a single Mo atom adsorbed at a close-packed step of Rh(100) was studied in DFT-PBEsol (remark: the same calculation in r2SCAN+rVV10 missed its lab check on metal adatoms), where its adsorption energy at the step's foot, from the free atom (negative if bound) equals -7.031 eV.
an isolated Mo adatom at the A-type step (square microfacet) of Ir(111) was studied in DFT-PBEsol (remark: the same calculation in r2SCAN+rVV10 missed its lab check on metal adatoms), where its adsorption energy at the step's foot, from the free atom (negative if bound) equals -7.492 eV.
an isolated Co adatom at the A-type step (square microfacet) of Cu(111) was studied in DFT-PBEsol (remark: the same calculation in r2SCAN+rVV10 missed its lab check on metal adatoms), where its adsorption energy at the step's foot, from the free atom (negative if bound) equals -4.219 eV.
Within RPBE, a single Cu adatom at an A step (with a square microfacet) of Co(0001) (remark: the same calculation in r2SCAN+rVV10 missed its lab check on metal adatoms) is found to have an adsorption energy at the step's foot, from the free atom (negative if bound) of -3.033 eV.
Within RPBE, a single Ru adatom at an In-decorated B step of Ru(0001) (triangular microfacet, In in every third edge site) (remark: the same calculation in r2SCAN+rVV10 missed its lab check on metal adatoms; the adatom is metastable, as it's lower once it enters or rearranges the surface; functionals disagree on its spin; the added element's arrangement is assumed) is found to have an adsorption energy at the step's foot, from the free atom (negative if bound) of -5.141 eV.
Within RPBE, an adsorbed Cu monomer at a type-B step (triangular microfacet) on Pt(111) (remark: the same calculation in r2SCAN+rVV10 missed its lab check on metal adatoms; the program warned about an electronic state) is found to have an adsorption energy at the step's foot, from the free atom (negative if bound) of -3.111 eV.
an Au monomer at a B step, the kind with triangular microfacets, on Au(111) was studied in r2SCAN+rVV10 (remark: this method missed its lab check on metal adatoms), where its adsorption energy at the step's foot, from the free atom (negative if bound) equals -3.587 eV.
an adsorbed Cu monomer at a type-B step (triangular microfacet) on Al(111) was studied in RPBE (remark: the same calculation in r2SCAN+rVV10 missed its lab check on metal adatoms), where its adsorption energy at the step's foot, from the free atom (negative if bound) equals -3.107 eV.
one adsorbed Mo atom at a step along the close-packed direction of Mo(110) with an alternating Mo–Sn edge was studied in RPBE (remark: the same calculation in r2SCAN+rVV10 missed its lab check on metal adatoms; the adatom is metastable, as it's lower once it enters or rearranges the surface; the added element's arrangement is assumed), where its adsorption energy at the step's foot, from the free atom (negative if bound) equals -5.021 eV.
Within r2SCAN+rVV10, a single Pd adatom at an A step (with a square microfacet) of Pd(111) (remark: this method missed its lab check on metal adatoms; the slab's magnetism may be an artefact) is found to have an adsorption energy at the step's foot, from the free atom (negative if bound) of -4.112 eV.
Within DFT-PBEsol, a single Cu atom adsorbed at a close-packed step of W(110) (remark: the same calculation in r2SCAN+rVV10 missed its lab check on metal adatoms) is found to have an adsorption energy at the step's foot, from the free atom (negative if bound) of -4.393 eV.
a single Au adatom at an A step (with a square microfacet) of Ni(111) was studied in r2SCAN+rVV10 (remark: this method missed its lab check on metal adatoms), where its adsorption energy at the step's foot, from the free atom (negative if bound) equals -4.264 eV.